{"compound": "a-InGaZnO₄ (cooling rate 3 K/ps)", "system": "O atom (bonded to 3 In and 1 Ga at 1.87 to 2.43 Å), no defects, quench #2", "method": "r²SCAN with semicore states", "remark": "such values missed their lab check; a learned potential made the glass", "C_Q(¹⁷O) [MHz]": -2.64}